{"compound": "ScPd2AgGa2", "space_group": "P-3m1", "system": "(11-20) surface, 8.8 Å film", "method": "r2SCAN", "⟨dNN⟩ [Å]": 2.622, "slab thickness d between the centres of the outermost atoms [Å]": 6.725, "minimum interatomic distance [Å]": 2.513}
{"compound": "Ti2AlO5", "space_group": "Cmcm", "system": "(001) facet, thickness t = 9.7 Å", "method": "r2SCAN", "⟨dNN⟩ [Å]": 1.844, "slab thickness d between the centres of the outermost atoms [Å]": 7.634, "minimum interatomic distance [Å]": 1.717}
{"compound": "Rh2CuAl8", "space_group": "C2/m", "system": "(010) surface, 13.6 Å film", "method": "r2SCAN", "⟨dNN⟩ [Å]": 2.529, "slab thickness d between the centres of the outermost atoms [Å]": 11.26, "minimum interatomic distance [Å]": 2.455}
{"compound": "ScMnGe", "space_group": "P-62m", "system": "(10-10) facet, thickness t = 16.9 Å", "method": "PBEsol", "⟨dNN⟩ [Å]": 2.555, "slab thickness d between the centres of the outermost atoms [Å]": 15.77, "minimum interatomic distance [Å]": 2.437}
{"compound": "Ir5Rh", "space_group": "Amm2", "system": "(110) surface, 6.9 Å film", "method": "PBEsol", "⟨dNN⟩ [Å]": 2.584, "slab thickness d between the centres of the outermost atoms [Å]": 5.474, "minimum interatomic distance [Å]": 2.569}
{"compound": "NiBi2O6", "space_group": "P4_2/mnm", "system": "(001) facet, thickness t = 4.9 Å", "method": "PBEsol", "⟨dNN⟩ [Å]": 1.936, "slab thickness d between the centres of the outermost atoms [Å]": 3.223, "minimum interatomic distance [Å]": 1.836}
{"compound": "perovskite SrHfS3", "space_group": "Pnma", "system": "(100) surface, 7.0 Å film", "method": "HSE06", "⟨dNN⟩ [Å]": 2.513, "slab thickness d between the centres of the outermost atoms [Å]": 6.066, "minimum interatomic distance [Å]": 2.342}
{"compound": "Sr2Pd2Al", "space_group": "Fdd2", "system": "(100) facet, thickness t = 7.7 Å", "method": "r2SCAN", "⟨dNN⟩ [Å]": 2.728, "slab thickness d between the centres of the outermost atoms [Å]": 7.215, "minimum interatomic distance [Å]": 2.457}
{"compound": "Ag2GaBS4", "space_group": "I-4", "system": "(100) facet, thickness t = 8.2 Å", "method": "HSE06", "⟨dNN⟩ [Å]": 2.094, "slab thickness d between the centres of the outermost atoms [Å]": 8.308, "minimum interatomic distance [Å]": 1.806}
{"compound": "La3CoBi", "space_group": "I4/mcm", "system": "(100) surface, 14.9 Å film", "method": "r2SCAN", "⟨dNN⟩ [Å]": 2.705, "slab thickness d between the centres of the outermost atoms [Å]": 14.16, "minimum interatomic distance [Å]": 2.274}
{"compound": "Rh5Cu", "space_group": "P4/mmm", "system": "(110) facet, thickness t = 3.8 Å", "method": "r2SCAN", "⟨dNN⟩ [Å]": 2.548, "slab thickness d between the centres of the outermost atoms [Å]": 1.864, "minimum interatomic distance [Å]": 2.541}
{"compound": "Y3AlN", "space_group": "Cmcm", "system": "(110) facet, thickness t = 10.2 Å", "method": "r2SCAN", "⟨dNN⟩ [Å]": 2.470, "slab thickness d between the centres of the outermost atoms [Å]": 9.212, "minimum interatomic distance [Å]": 2.195}
{"compound": "CaPb", "space_group": "P4/mmm", "system": "(110) facet, thickness t = 5.0 Å", "method": "r2SCAN", "⟨dNN⟩ [Å]": 3.314, "slab thickness d between the centres of the outermost atoms [Å]": 2.697, "minimum interatomic distance [Å]": 3.306}
{"compound": "FeBi2HfO6", "space_group": "P21/c", "system": "(010) surface, 6.0 Å film", "method": "HSE06", "⟨dNN⟩ [Å]": 2.005, "slab thickness d between the centres of the outermost atoms [Å]": 4.906, "minimum interatomic distance [Å]": 1.915}
{"compound": "AlSn4", "system": "slab model of the (001) surface, around 13 angstroms thick, outermost tin swapped out for lead", "method": "PBEsol", "⟨dNN⟩ [Å]": 2.871, "vertical height h between the lowest and highest atoms [Å]": 12.07, "substituent–host NN distance in the slab [Å]": 2.845}
{"compound": "ScHf2Si2", "space_group": "P4/mbm", "system": "(100) facet, thickness t = 14.0 Å", "method": "r2SCAN", "⟨dNN⟩ [Å]": 2.607, "slab thickness d between the centres of the outermost atoms [Å]": 12.63, "minimum interatomic distance [Å]": 2.380}